{"compound": "M-phase (P21/c) HfO2 (001) film with 6 layers of metal ions and vacuum on both sides", "system": "2×1, bare, 1 Zr for Hf per cell (53 Å²), dopants in the middle layers of the film", "method": "r2SCAN+rVV10", "remark": "not checked against measurements", "avg. effective CN of Zr": 6.6, "avg. bond length (Zr) [angstrom]": 2.133, "average Bader effective charge of Zr [e]": 2.67, "average change in bond vectors far from the dopants [angstrom]": 0.00}